Computed values

Within HSE06, Ba1 O2 S1 Sn1 [P4/mmm] (remark: doubtful: it includes the strain energy of another functional's geometry) is found to have an energy relative to the composition-weighted average of BaSnO₃ and BaSnS₃ in their Pm3̄m forms of 197.6 meV/atom.